compound, symmetry, system, theory, d_min(In–P) at peak stress (neighbor pairs of the unstrained lattice) [Å], largest separation of initially neighbouring indium and phosphorus atoms at the highest stress reached [Å]
indium(III) phosphide (InP), P6₃mc, "wurtzite phase, under pure shear stress on the (101̄0) plane in the [1̄21̄0] direction", r2SCAN, 2.52, 2.65